We ran rev-vdW-DF2 on the band of the symmetric Si-H stretch of SiH2 bonded to two Ge (one mode per cell) at the reacting site before the step SiH2* → SiH* + H* (bridging neighbouring atoms of two dimers in one row (Ge and Ge)) on otherwise clean Si(001)-2×1, with its top layer of Ge (2.4 nm² cell) (remark: not checked against measurements) and found that its infrared intensity per cell for polarization perpendicular to the surface is 27 km/mol.